First-principles data

Calculations on the molybdenum interstitial (Mo(i)) in monoclinic zirconium oxide with r2SCAN meta-GGA (remark: the spin is unsure; a lower state may be missing) yield a N_unpaired (q = -2) of 0.0 and a Mo local moment for q = -1 (PAW sphere) of 0.91 Bohr magnetons.

Calculations on interstitial Ar in MgAl2O4 spinel [Fd-3m] with r2SCAN meta-GGA (remark: the spin is unsure; a lower state may be missing) yield a N_unpaired (q = +2) of 0.0, a N_unpaired (q = +1) of 1, a N_unpaired (q = 0) of 0.0 and an Ar local moment for q = +1 (PAW sphere) of 0.00 Bohr magnetons.

With r²SCAN+rVV10, we obtain for a potassium-on-indium substitution (K(In)) in ordered In0.75Al0.25As [P-43m] (chemically ordered alloy) (remark: the spin is unsure) a N_unpaired (q = 0) of 2, a N_unpaired (q = -1) of 1, a N_unpaired (q = -2) of 0.0 and a K local moment for q = 0 (PAW sphere) of 0.07 Bohr magnetons.

Calculations on a niobium-on-gallium substitution (Nb(Ga)) in CuAu-ordered Ga0.5Al0.5As [P-4m2] (chemically ordered alloy) with r2SCAN meta-GGA (remark: the spin is unsure) yield a N_unpaired (q = +2) of 0.0, a N_unpaired (q = +1) of 1, a N_unpaired (q = 0) of 2, a Nb local moment for q = +1 (PAW sphere) of 0.73 Bohr magnetons and a Nb local moment for q = 0 (PAW sphere) of 1.35 Bohr magnetons.

With r2SCAN meta-GGA, we obtain for the boron interstitial (B(i)) in α-niobium dioxide [I41/a] (remark: a lower state may be missing) a N_unpaired (q = +3) of 0.0 and a N_unpaired (q = +2) of 1.

Calculations on an iodine-on-antimony substitution (I(Sb)) in ordered AlSb0.75As0.25 [P-43m] (chemically ordered alloy) with r²SCAN+rVV10 yield a N_unpaired (q = +2) of 0.0, a N_unpaired (q = +1) of 1, a N_unpaired (q = 0) of 0.0 and an I local moment for q = +1 (PAW sphere) of 0.00 Bohr magnetons.

With r2SCAN meta-GGA, we obtain for an iridium-on-aluminum substitution (Ir(Al)) in ordered Sc0.125Al0.875N [Cm] (alloy with ordered site occupancy, 2a crystallographic site with 4 adjacent nitrogen atoms, 1.91 Å away on average) (remark: the spin is unsure) a N_unpaired (q = +3) of 1, a N_unpaired (q = +2) of 0.0, a N_unpaired (q = +1) of 1, a N_unpaired (q = -2) of 2, a N_unpaired (q = -3) of 1 and a N_unpaired (q = -4) of 0.0.

Calculations on a rhenium-on-boron substitution (Re(B)) in Al7BN8 [Cm] (chemically ordered alloy) with r2SCAN meta-GGA (remark: the spin is unsure) yield a N_unpaired (q = +4) of 0.0, a N_unpaired (q = +3) of 1, a N_unpaired (q = +2) of 2, a N_unpaired (q = +1) of 1, a N_unpaired (q = 0) of 0.0 and a N_unpaired (q = -2) of 2.

Calculations on vanadium (V, which isn't a vacancy) on Ge's site in Ge4Se3S [P-1] (an ordered alloy, on the 2i site with 1 S + 2 Se neighbours at a mean 2.53 Å) with r²SCAN+rVV10 yield a N_unpaired (q = +1) of 2, a N_unpaired (q = 0) of 3, a V local moment for q = +1 (PAW sphere) of 2.24 Bohr magnetons and a V local moment for q = 0 (PAW sphere) of 2.49 Bohr magnetons.

Calculations on interstitial F in Zn2SnO4 [P4122] with r2SCAN meta-GGA (remark: the spin is unsure; a lower state may be missing) yield a N_unpaired (q = -1) of 0.0.

Calculations on the nickel interstitial (Ni(i)) in zinc-blende indium(III) arsenide [F-43m] with r²SCAN+rVV10 (remark: a lower state may be missing) yield a N_unpaired (q = +1) of 1 and a Ni local moment for q = +1 (PAW sphere) of 0.61 Bohr magnetons.

With r²SCAN+rVV10, we obtain for Sn on Cd's site in zinc-blende CdTe [F-43m] a N_unpaired (q = +2) of 0.0, a N_unpaired (q = +1) of 1, a N_unpaired (q = 0) of 0.0 and a Sn local moment for q = +1 (PAW sphere) of 0.14 Bohr magnetons.

With r2SCAN meta-GGA, we obtain for a carbon-on-indium substitution (C(In)) in ordered In0.25Al0.75As [P-43m] (chemically ordered alloy) a N_unpaired (q = +1) of 0.0, a N_unpaired (q = 0) of 1, a N_unpaired (q = -1) of 0.0 and a C local moment for q = 0 (PAW sphere) of 0.13 Bohr magnetons.

With r²SCAN+rVV10, we obtain for the manganese interstitial (Mn(i)) in α-arsenic(III) telluride (remark: a lower state may be missing) a N_unpaired (q = +2) of 5, a N_unpaired (q = 0) of 5, a Mn local moment for q = +2 (PAW sphere) of 4.24 Bohr magnetons and a Mn local moment for q = 0 (PAW sphere) of 4.16 Bohr magnetons.

With r²SCAN+rVV10, we obtain for the nickel interstitial (Ni(i)) in orthorhombic antimony(III) selenide [Pnma] (remark: a lower state may be missing) a N_unpaired (q = +2) of 0.0, a N_unpaired (q = +1) of 1, a N_unpaired (q = 0) of 0.0 and a Ni local moment for q = +1 (PAW sphere) of 0.65 Bohr magnetons.

With r2SCAN meta-GGA, we obtain for a cobalt-on-zinc substitution (Co(Zn)) in zinc-blende ZnS a N_unpaired (q = 0) of 3, a N_unpaired (q = -1) of 2, a Co local moment for q = 0 (PAW sphere) of 2.44 Bohr magnetons and a Co local moment for q = -1 (PAW sphere) of 1.83 Bohr magnetons.

With r²SCAN+rVV10, we obtain for an indium-on-zinc substitution (In(Zn)) in ordered Mg0.5Zn0.5Se [P-4m2] (chemically ordered alloy) a N_unpaired (q = +1) of 0.0 and a N_unpaired (q = 0) of 1.

With r2SCAN meta-GGA, we obtain for a carbon-on-aluminum substitution (C(Al)) in ordered Ga0.75Al0.25P [P-43m] (chemically ordered alloy) a N_unpaired (q = +1) of 0.0, a N_unpaired (q = 0) of 1, a N_unpaired (q = -1) of 0.0 and a C local moment for q = 0 (PAW sphere) of 0.28 Bohr magnetons.

With r2SCAN meta-GGA, we obtain for a palladium-on-yttrium substitution (Pd(Y)) in YAG (yttrium aluminum garnet) (remark: the spin is unsure) a N_unpaired (q = +2) of 1, a N_unpaired (q = 0) of 1, a N_unpaired (q = -2) of 1, a N_unpaired (q = -3) of 0.0, a Pd local moment for q = +2 (PAW sphere) of 0.07 Bohr magnetons and a Pd local moment for q = 0 (PAW sphere) of 0.63 Bohr magnetons.

With r2SCAN meta-GGA, we obtain for the potassium interstitial (K(i)) in dysprosium(III) oxide [Ia-3] (remark: a lower state may be missing) a N_unpaired (q = +1) of 0.0 and a N_unpaired (q = 0) of 1.